Simulation summary

HgNi2O3 (space group R-3m), start: HSE06 by DFT (HSE06) -> bandgap of the HSE06 calculation used as input to G0W0 1.79 eV
CaMn2F6 (space group P-3m1), start: HSE06 by DFT (HSE06) -> bandgap of the HSE06 calculation used as input to G0W0 5.75 eV